HSE06 run on Si vacancy near the interface of SiO2 on the (1-100) face of 4H-SiC, 0.2 Å from interface 2 inside the 4H-SiC, coordinated by 3 C and 1 O (remark: one site in one model; one charge is only metastable; this method missed its lab check) finished: vertical transition level for charge -2 to -3 above the VBM of 4H-SiC = 3.55 eV, E_rel (q: -2 → -3, after the vertical transition) = 0.40 eV, vertical transition level for charge -3 to -2 above the VBM of 4H-SiC = 2.65 eV, E_rel (q: -3 → -2, after the vertical transition) = 0.50 eV, offset ΔQ of the potential energy minima in the configuration coordinate diagram, -2/-3 = 2.2 amu^½ Å
HSE06 ΔSCF on r2SCAN+rVV10 geometries run on HfO2(001) (monoclinic, hydroxylated, bridging OH at 7.6 nm⁻²), surface Hf atom (bonded to 6 O, and to S of the adsorbate; 1.1 Å below the adsorbate-free surface's top heavy atom) beside intact adsorbed H2S, surface coverage 0.95 nm⁻² (remark: its lab check passed, but had no case like this; its calibration, in a metal, may not carry over; less sure for a transition metal in a compound) finished: E_B(Hf 4f7/2) (adsorbate-free surface E_vac = 0, calibrated to one experimental line) = 21.38 eV
PBEsol run on polar orthorhombic HfO2 (space group 29) with a cation-site Ti fraction of 12.5%, (111) epitaxial film, biaxial strain of +2%, alloy modelled by one Hf28Ti4O64 SQS, spatially uniform switching by oxygen transit through the metal planes, via Pbcm (remark: the same calculation in r2SCAN+rVV10 missed its lab check; real films switch at far lower fields) finished: ideal coercive field from the steepest point of the switching energy profile, forward = 15.3 MV/cm, backward intrinsic coercive field (maximum-slope estimate from the switching path) = 16.6 MV/cm
r2SCAN on HSE06 geometries run on ordered Hf0.5Zr0.5O2 [No. 7], substitutional W on the Hf site, polar orthorhombic phase, Hf and Zr in alternate (001) planes, charge -1, spin 3/2, about C1 symmetry, nucleus: O with 1 Zr at 2.11 Å, 1 Hf at 2.12 Å and 1 W at 2.13 Å, 2.13 Å from the atom with the most spin finished: net unpaired spin inside the atomic Voronoi polyhedron = 0.088 electrons
r2SCAN+rVV10//rev-vdW-DF2 run on Ta(CH3)3(NH2)Cl2(a) + H(a) → Ta(CH3)2(NH2)Cl2(a) + CH4(a) on an ε-TaN(10-11) slab terminated by N atoms (remark: the same calculation in rev-vdW-DF2 missed its lab check; a bond is so stretched that an adsorbate may be little more than its pieces; a pose with a barely broken bond is lower; the barrier may be far too high, as the path may not begin at the reactant's lowest pose; the path may not begin at the reactant's pose; no saddle, as the path falls straight to the products) finished: maximum energy along the proposed reaction path, relative to the separately adsorbed reactants = 1.37 eV
PBE0-D3(BJ)//ωB97X-D3(BJ) run on gas-phase silylation Mo((CH3)3CN)2Cl2 + Si2H6 → Mo((CH3)3CN)2(SiH3)Cl + SiH3Cl (remark: not checked against measurements) finished: ΔH_rxn at 298 K = 13.1 kJ mol⁻¹
HSE06 on r2SCAN geometries run on amorphous In2O3, In atom (neighbours O at 2.08, 2.10, 2.16 and 2.20 Å; H at 1.88 Å; nearest metal In at 3.23 Å; 1.88 Å from the defect) at an O vacancy holding one H (charge +1; as H on metal; the missing O was bonded to 3 In; nearest metals In at 2.1 Å, In at 2.2 Å, In at 2.3 Å, In at 3.1 Å and In at 3.2 Å) (remark: such values missed their lab check, which had only other elements; a learned potential made the glass) finished: ¹¹⁵In quadrupolar coupling constant C_Q = 277 MHz, quadrupolar asymmetry parameter η_Q = 0.30
r2SCAN+rVV10 run on 4H-SiC(0001) slab with one OH adsorbed on every first-layer Si atom, band of the Si-O stretch of OH bonded to Si (the lower in wavenumber of 2 such; 6 modes per cell) at the reacting site before the step O-H* + Hf(NMe2)4 → O-Hf(NMe2)3* + HNMe2, lateral cell size 1.0 nm² (remark: an idealized termination) finished: lowest harmonic normal-mode frequency within the band = 845 cm^-1, highest harmonic frequency in the band = 866 cm^-1